First-principles data

When a Si atom (bonded to 4 O at 1.60 to 1.63 Å; 2.5 Å into the amorphous SiO2 from the SiO2/ZrO2 interface nearest the channel's upper face) in a stack of ZrO2 on Si(001) with an interfacial SiO2 layer is calculated with HSE06 (remark: one small model of the interface), the intrinsic-atomic-orbital (IAO) charge of Si (ground state) is 1.83 e.

When the reaction Si2H6(g) + H* → SiH3* + SiH4(g) (exchange with a surface group; the molecule's Si atom gives one of its own H atoms to the leaving group, and takes the surface's) at a surface Si atom at a step's edge on H-terminated Si(001)-(2×1) with nonrebonded SB steps (4.73 nm² slab cell) is calculated with transition-state theory on ωB97M-V//r²SCAN+rVV10 (remark: not checked against measurements), the log10 of the rate of crossing the barrier in s⁻¹ (from the gas at 1 Torr, per free site, 400 °C) is -8.1, the log10 of the rate of crossing the barrier in s⁻¹ (from the gas at 1 Torr, per free site, 600 °C) is -5.6, the log10 of the rate of crossing the barrier in s⁻¹ (from the gas at 1 Torr, per free site, 800 °C) is -4.0, the log10 of the rate of crossing the barrier in s⁻¹ (from the gas at 1 Torr, per free site, 1000 °C) is -2.9, the log10 of the rate constant of crossing the barrier in s⁻¹ (from the adsorbed state, 400 °C) is -0.8 and the log10 of the rate constant of crossing the barrier in s⁻¹ (from the adsorbed state, 600 °C) is 2.2.

We ran r²SCAN+rVV10 on the reaction [C2H3O2]* + Ru(acac)3 → acac* + [C2H3O2]Ru(acac)2 (Ru(acac)3 = tris(acetylacetonato)ruthenium) at a full inhibitor layer of acetic acid (bound by AcOH + OH* → C2H3O2* + H2O; 3.4 per nm²) on amorphous SiO2 with 4.1 OH per nm² (1.45 nm² cell) (remark: not checked against measurements; one patch of a glass that a learned potential made; the slab has a lower form) and found that its reaction energy (from the separated reactants to the adsorbed products) is 0.72 eV and its reaction energy (from the separated reactants to the separated products) is 0.71 eV.

When a W_Pt center in platinum silicide (space group Pnma) is calculated with LAK + defect scattering theory (remark: not checked against measurements; the crystal distorts easily, so it may depend on the cell), the residual resistivity in the dilute limit (averaged over directions) is 35.9 μΩ cm per at.%.